DFT results

- scission of surface-bound OCCHCO into surface-bound CHCO and CO on Rh(100): rev-vdW-DF2 stretched C–C distance of the dissociating bond in the transition state 1.78 Å, magnitude of the TS imaginary frequency with the slab atoms held fixed 345 cm-1, net Bader charge of the adsorbate at the transition state -0.60 e, zero-point vibrational energy correction to the forward reaction barrier -0.07 eV